Computed values

Crystal	Space group	Method	ΔE$_{f}$ [eV per atom]
monoclinic Ba$_{3}$CeTh$_{2}$P$_{6}$	C2/m, monoclinic	r2SCAN+rVV10	-1.54
Sc2NiRhIn4	Amm2	r2SCAN	-0.53